Computed values

Task: estimate the MGGAC result for Ca9TeSe2C9 (space group P-62m, no. 189).
Answer: reciprocal of the direction-averaged inverse hole effective mass 0.663 mₑ and median optical excitation energy 6.048 eV

Task: estimate the rev-vdW-DF2 result for InGa2Te3 (space group C2/m).
Answer: reciprocal of the direction-averaged inverse hole effective mass 0.257 mₑ

Task: estimate the GAM result for ordered CsMg0.5Zn0.5TlF4 (space group Amm2, no. 38).
Answer: reciprocal of the direction-averaged inverse hole effective mass 1.568 mₑ and energy relative to the composition-weighted average of CsMgTlF4 and CsZnTlF4 in their I4mm forms 0.232 meV/atom

Task: estimate the DFT (LDA) result for Pb3Sn2Se4Te (space group R3m, no. 160) (remark: doubtful: the gap is so narrow that the bands may be inverted).
Answer: reciprocal of the direction-averaged inverse hole effective mass 0.178 mₑ

Task: estimate the DFT-HSE06 result for Fr2NaInF6 (space group Fm-3m, no. 225) (remark: doubtful).
Answer: reciprocal of the direction-averaged inverse hole effective mass 2.171 mₑ

Task: estimate the HSEsol result for ordered Ba0.75Sr0.25Se0.25Te0.75 (space group Amm2, no. 38).
Answer: reciprocal of the direction-averaged inverse hole effective mass 0.400 mₑ

Task: estimate the DFT (LDA) result for Sr2CaP2O8 (space group R-3m, no. 166).
Answer: reciprocal of the direction-averaged inverse hole effective mass 1.886 mₑ

Q: What does rVV10 give for CrAlSe3 (space group Cmc21, no. 36)?
A: The reciprocal of the direction-averaged inverse hole effective mass is 0.591 mₑ, the shear modulus (VRH average) is 19.51 GPa, the Hill-averaged Young's modulus is 50.42 GPa, the largest atomic spin magnetic moment is 2.942 μ_B and the Hill-averaged Poisson ratio is 0.292.